First-principles data

Formula	Symmetry	Method	Result
cubic Dy2Sn2O7 (dysprosium stannate)	Fd-3m	r²SCAN0, of the electrons alone, at long wavelengths	birefringence 0.000; refractive index 1.915
monoclinic Ti2GaSi3(100) surface	C2	DFT-r2SCAN	surface energy 1.55 J/m²
tetragonal La8Ir4Pd	I4/mcm	Meep, on r²SCAN	wire-grid extinction ratio at 193 nm 10.3 dB; wire-grid transmittance at 193 nm 26 %
CaCe(PO4)2	I-4m2	r²SCAN+rVV10	formation energy -3.12 eV per atom